rev-vdW-DF2//r²SCAN+rVV10 gives a rearranged form of bare monoclinic HfO2(001), after replacing 11.4 O per nm² by S (1.05 nm² slab cell) (remark: a rebuilt layer, which a real surface needn't reach) a shift of the vacuum level from the unmodified surface (against the potential deep in the slab) of 0.30 eV. RPBE//r²SCAN+rVV10 predicts that mixed H/Cl-terminated Si(110), made from the one-H-per-top-Si-atom surface by replacing 2.4 H per nm² with Cl (1.25 nm² slab cell) (remark: r2SCAN+rVV10 missed its lab check on level shifts) has a shift of the vacuum level from the unmodified surface (against the potential deep in the slab) of 0.45 eV.